{"compound": "FeThN2", "space_group": "P4/mmm", "method": "PBEsol+DMFT at 600 K", "magnetic ions' share of the states at the poorer edge of the gap by DMFT, taken as 0 if there is no gap or a wide band sets it [%]": 0.00}
{"compound": "Nb3Fe3H", "space_group": "Fd-3m", "system": "double counting: fixed, bands: pbesol, kelvin: 600", "method": "PBEsol+DMFT at 600 K with a fixed double counting", "magnetic ions' share of the states at the poorer edge of the gap by DMFT, taken as 0 if there is no gap or a wide band sets it [%]": 0.00}
{"compound": "Nb2 O3 V1", "space_group": "P4/mmm", "system": "double counting: following, bands: r2scan, kelvin: 600", "method": "r2SCAN+DMFT at 600 K", "magnetic ions' share of the states at the poorer edge of the gap by DMFT, taken as 0 if there is no gap or a wide band sets it [%]": 0.00}
{"compound": "Mn1 Sn2", "space_group": "I4/mcm", "method": "PBEsol+DMFT at 600 K with a fixed double counting", "magnetic ions' share of the states at the poorer edge of the gap by DMFT, taken as 0 if there is no gap or a wide band sets it [%]": 0.00, "mean lasting moment of the Mn atoms by DMFT [μB]": 2.90}